{"compound": "YZr3", "space_group": "P6_3/mmc, #194", "method": "r²SCAN", "shortest Zr–Zr bond length [angstrom]": 3.21, "nearest-neighbour bond length d(Y–Zr) [angstrom]": 3.29}